First-principles data

At the HISS level, interstitial H in amorphous In-Ga-Zn oxide (In:Ga:Zn = 3:1:2) (168-atom sample no. 2, Fermi level at the conduction band minimum, against ½H2) (remark: a learned potential made the glass; not checked against measurements; includes a lasting rearrangement of the glass) shows a formation energy at the most stable site (charge -1, as a hydroxyl beside two trapped electrons) of 0.03 eV. According to LAK on r2SCAN geometries, an In atom (bonded to 6 O; 3.88 Å from the defect) at an O vacancy (charge 0; the missing O was bonded to 2 In and 1 Ga; nearest metals Ga at 1.6 Å, In at 1.8 Å, In at 2.4 Å, Ga at 3.3 Å and Zn at 3.4 Å) in InGaZnO4 quenched into the amorphous state at 3 K ps⁻¹ (remark: such values missed their lab check, which had only other elements; a learned potential made the glass; the sign means little, as η is near 1) has a quadrupole coupling C_Q of ¹¹⁵In of -223 MHz. At the r2SCAN ΔSCF on r2SCAN+rVV10 geometries level, a surface Zr atom (bonded to 6 O, and to O of the adsorbate; 1.3 Å below the adsorbate-free surface's top heavy atom) beside intact adsorbed MeOH on clean (-111) face of ZrO2 in the monoclinic phase (θ = 0.75 nm⁻²) (remark: its lab check passed, but had no case like this; less sure for a transition metal in a compound) shows a core-level Zr 3d5/2 binding-energy shift (relative to the substrate's own line) of 0.06 eV, an initial-state part of the Zr 3d5/2 shift (relative to the substrate's own line) of -0.03 eV and a final-state (screening) part of the Zr 3d5/2 shift (relative to the substrate's own line) of 0.09 eV. According to transition-state theory on r2SCAN+rVV10, the reaction O-Hf(MeCp)2(OMe)* + H2O → O-Hf(MeCp)2(OH)* + MeOH (co-reactant's ligand exchange; following O-H* + Hf(MeCp)2Me(OMe) → O-Hf(MeCp)2(OMe)* + CH4; the grafted Hf is bonded to one O of the surface) on hydroxylated α-cristobalite SiO2(101) with 4.9 single silanols per nm² (surface supercell of 1.63 nm²) (remark: this method missed its lab check on barriers; a higher saddle may lie on the way) has a log10 of the rate constant of crossing the barrier in s⁻¹ (from the adsorbed state, 300 °C) of 0.8 and a log10 of the rate constant of crossing the barrier in s⁻¹ (from the adsorbed state, 400 °C) of 2.4. According to r2SCAN, substitutional F at the O site in amorphous In2O3 (charge -1, as a fluoride ion, with two electrons trapped near it, with F bonded to In at 2.16 Å, In at 2.19 Å, In at 2.63 Å) (remark: a learned potential made the glass; in a larger cell the conduction band may take its electrons) has a highest harmonic wavenumber of the defect's atoms, with the host held of 407 cm-1 and a Bader charge of that F of -0.81 e. At the r2SCAN+rVV10 level, orthorhombic Pca2_1 Hf0.5Zr0.5O2 with Y and Sc on 3.12% and 3.12% of the cation sites and compensating V_O on 1.56% of the O sites (σ = 0, single SQS configuration, Hf15Zr15YScO63) shows a mean Bader charge of Y of 2.25 e, a mean Bader charge of Hf of 2.73 e, a mean Bader charge of Zr of 2.69 e, a mean Bader charge of Sc of 2.10 e and a mean Bader charge of O of -1.36 e. According to PBE0-D3(BJ), the gas-phase reaction SiCl2(OH)2 → SiCl2(OH) + OH has a Si-O distance to the leaving ligand in the reactant of 1.614 Å, a total Wiberg-Mayer bond order to the leaving ligand of 0.81, a relaxed force constant of the bond that breaks of 528 N/m, a Bader charge on the leaving ligand in the reactant of -0.80 e and an electronic dissociation energy to unrelaxed fragments of 544 kJ/mol. At the B2GP-PLYP-D3(BJ)//ωB97X-D3(BJ) level, gaseous Y(iPr-fmd) (name: (N,N'-diisopropylformamidinato)yttrium) (remark: not checked against measurements) shows a vertical ionization energy of 5.03 eV and an adiabatic ionization energy of 4.91 eV.